formula, symmetry, system, functional, result
tetragonal Rb2SnH5F, #107, +2.25% uniaxial strain along [100], PBEsol, "hole mass (harmonic mean over directions) 0.980 m_e; median energy of the optical transitions 7.084 eV; energy relative to the unstrained cell 0.411 meV/atom; uniaxial stress, positive in tension 0.442 GPa"
La3Si2C2, I4/mmm, -, mBEEF, density of states within about 0.2 eV of the Fermi level 0.645 states/eV per atom
tetragonal Tl2VSCl5, #107, +1% biaxial strain in the (001) plane, r2SCAN, "energy relative to the unstrained cell 0.262 meV/atom; mean in-plane stress, positive in tension 0.232 GPa"
hexagonal Fe6BSi2, #189, -, r2SCAN, lattice constant a 6.154 Å; lattice constant c 2.937 Å; density 6.930 g/cm³; mean distance to the nearest neighbour 2.248 Å